| compound | case | functional | r(N···H) of the scissile bond in the transition structure [angstrom] | abs(ν_imag) at the TS, rigid slab [1/cm] | net adsorbate charge at the transition state from Bader analysis [e] | zero-point energy correction to the forward activation energy [eV] |
|---|---|---|---|---|---|---|
| N2H4(ads) → NH2NH(ads) + H(ads) on Rh(211) at a CH2CHCH2 precoverage of 2.8 nm⁻² | cell cross-section 1.07 nm^2 | rev-vdW-DF2 | 1.57 | 944 | -0.03 | -0.23 |